PdAu17Al36 in P4/mmm, #123
functional: r²SCAN
formation enthalpy: -0.49 eV atom⁻¹